DFT results

| compound | space group | system | method | average lattice thermal conductivity at room temperature (HSE06) [W m-1 K-1] | min. principal κL (300 K, BTE, HSE06) [W m-1 K-1] | κph anisotropy ratio (max/min, 300 K, HSE06-BTE) | phonon ⟨Γ/ω⟩ at room temperature (HSE06, BTE) [%] | coherence (tunnelling) conductivity normalised to total κL at room temperature (HSE06 + BTE) [%] |
|---|---|---|---|---|---|---|---|---|
| CsRbBi2 | P212121 | temperature: 300 | Boltzmann equation in the hybrid HSE06 | 0.19 | 0.14 | 1.96 | 5.71 | 31.26 |
| KCaWReO8 | P2/c, No. 13 | temperature: 300 | Boltzmann equation in the hybrid HSE06 | 0.91 | 0.54 | 2.21 | 5.53 | 34.29 |
| LaNdAl2O6 | R32, No. 155 | temperature: 300 | Boltzmann equation in the hybrid HSE06 | 6.6 | 5.69 | 1.46 | 2.50 | 11.00 |
| chalcopyrite copper aluminum sulfide | I-42d, No. 122 | temperature: 300 | Boltzmann equation in the hybrid HSE06 | 6.1 | 6.05 | 1.01 | 2.58 | 2.21 |